First-principles data

Q: What does DFT (PBEsol) give for Cu2CdHfSe2Te2 [Fmm2]?
A: The conduction-band effective mass is 0.59 m0.

Task: estimate the rVV10 result for orthorhombic CO2 [No. 60] (at 1.5 GPa).
Answer: conduction-band effective mass 0.73 m0

Task: estimate the HSE06+D3 result for tetragonal CH4N2Se [No. 113] (+1% biaxial strain in the (001) plane).
Answer: conduction-band effective mass 1.87 m0

Task: estimate the DFT-LDA result for trigonal Ca6SO2I6 [No. 162].
Answer: conduction-band effective mass 0.75 m0

Q: What does DFT (PBEsol) give for monoclinic Sn3Si2GeN8 [No. 8] (at 2.5 GPa)?
A: The conduction-band effective mass is 0.27 m0.

Task: estimate the r2SCAN-L result for KRb3I4 [Cmmm].
Answer: conduction-band effective mass 0.36 m0

Q: What does DFT (PBEsol) give for AgGaSe2 [P42/m] (on the lattice of AuGaSe2)?
A: The conduction-band effective mass is 0.78 m0.

Q: What does r2SCAN+D3(BJ) give for monoclinic C14H18Au2Cl4N2 [No. 12] (+0.75% biaxial strain in the (001) plane) (remark: doubtful)?
A: The conduction-band effective mass is 1.57 m0.

Q: What does r2SCAN meta-GGA give for rhombohedral HgCd3Zn4Te8 [No. 160] (+3.6% shear strain between [0001] and [1-100])?
A: The conduction-band effective mass is 0.08 m0.

Q: What does r2SCAN meta-GGA give for orthorhombic CaCu2SiSe3Te [No. 38] (Cm order with 41% unlike pairs)?
A: The conduction-band effective mass is 0.24 m0.

Q: What does r2SCAN+D3(BJ)-ATM+SOC give for C6H6In2F2O4 [P-1] (at 1 GPa)?
A: The conduction-band effective mass is 0.93 m0.

Task: estimate the vdW-DF-C09 result for cubic NaCaCoH6 [No. 216] (on the lattice of NaSrCoH6).
Answer: conduction-band effective mass 0.69 m0